Task: estimate the transition-state theory on r2SCAN+rVV10 result for the reaction GeH4 → GeH3* + H* (with the H going to the surface's O, opening one of the surface's Si-O bonds) on a-SiO$_{2}$ with an OH site density of 4.1 sites/nm² (in-plane cell area 1.45 nm², pressure of the gas 10 Pa) (remark: this method missed its lab check on sticking probabilities; one patch of a glass that a learned potential made; the reference surface relaxed to a lower form; the slab has a lower form; with estimated vibrations).
Answer: log10 of the prefactor of the reaction from the adsorbed state in s⁻¹ (250 °C) 11.3 and log10 of the rate constant of the reaction from the adsorbed state in s⁻¹ (250 °C) -11.1